With r2SCAN meta-GGA, we obtain for Ga2AlP2As (P-3m1) (at 1.5 GPa) a lowest zone-center optical phonon frequency (negative if imaginary) of 55.86 cm⁻¹.

In the lab, CdSe (hexagonal (α)) shows a band gap of 1.7 eV (direct). With PBEsol+D3(BJ), we obtain for tetragonal cadmium selenide (P4$_2$/mnm, #136) a computed band-gap energy of 0.7 eV.